Calculations on a neutral Zr vacancy in orthorhombic ZrS₃ (Cmcm) (Zr-rich) with r2SCAN+rVV10 (remark: ends as S on Zr's site beside a vacancy of S) yield a change in total magnetic moment of 0.0 μB.
With r²SCAN, we obtain for the (110) orthorhombic AgBiZrS₄ surface (Imma) (half a layer of Ag termination above S) an averaged surface energy E_surf of 0.35 J/m2 and a mean direction-averaged surface stress (tensile positive) of 0.0 N/m.
Calculations on Coᵢ diffusion in zinc-blende AlAs (q = +1, unpaired electrons: 2) with RPA+ on r2SCAN's orbitals yield a three-dimensional diffusion barrier of 0.77 eV.
With r2SCAN+rVV10 with HSE06 band edges, we obtain for Pr on Ca's site in Ca8AsP3I4 (R-3m) (site 6c at 0 0 0.27, in the growth that favours it most) (remark: further charges may be stable) a formation energy with the Fermi level at midgap of -0.31 eV.